| crystal | symmetry | case | theory | remark | result | measured |
|---|---|---|---|---|---|---|
| Ag2ZnSiO4 | Pc | - | DFT (PBEsol) | - | mean electron effective mass 0.31 electron masses | - |
| BiGa$_{2}$AlN$_{4}$ | I$\bar{4}$ | - | SevenNet-l3i5 (machine-learned potential) | doubtful: the cell is unstable against strain in DFT | elastic constant C44 46.84 GPa; Poisson's ratio (Hill average) 0.363; longitudinal speed of sound in a polycrystal 5.590 km/s; transverse speed of sound in a polycrystal 2.592 km/s; elastic Debye temperature 366.7 K | - |
| NaCl | R3m | +1.5% biaxial strain in the (11-20) plane | DFT (PBEsol) | doubtful | hole mass (harmonic mean over directions) 2.398 m_e | - |
| SC16 gallium(III) arsenide | Pa$\bar{3}$ | -1% uniaxial strain along [110] | HISS | - | calculated smallest direct gap 0.304 eV; energy relative to the unstrained cell 1.077 meV/atom; uniaxial stress, positive in tension -1.599 GPa | unstrained GaAs (cubic, F-43m): band gap = 1.42 eV (direct) |
| Hf$_{2}$ZrScNb$_{4}$ | Cm | - | TM | - | density of states within about 0.4 eV of the Fermi level 1.375 states/eV per atom | - |
| Zn$_{4}$SnS$_{5}$ | R$\bar{3}$m | - | DFT (PBEsol) | - | calculated band gap 0.00 eV | - |
| ReCr$_{5}$ | Cmmm | - | SevenNet-l3i5 (machine-learned potential) | - | lowest optical phonon at the zone centre (negative if imaginary) 105.5 cm⁻¹ | - |
| Si$_{2}$CGe | Cmm2 | +3% uniaxial strain along [001] | GFN1-xTB (tight binding) | - | density of states within about 0.4 eV of the Fermi level 0.060 states/eV per atom | - |
| HfZrTi2Se8 | - | sheet, +1% uniaxial strain in its plane, at right angles to a shortest lattice vector | TASK | - | electron affinity 5.21 eV | - |
| cubic BaZrO3 | Pm-3m | -3% biaxial strain in the (110) plane | hybrid DFT (HSE06) | - | mean electron effective mass 0.47 electron masses | - |
| IrPtGe$_{2}$Si$_{2}$ | R$\bar{3}$m | +2.4% biaxial strain in the (0001) plane | DFT (r2SCAN) | - | strain normal to the (0001) plane -2.780 % | - |
| Hf2TiS5Se | P3m1 | - | MN15-L | doubtful | mean electron effective mass 1.11 electron masses | - |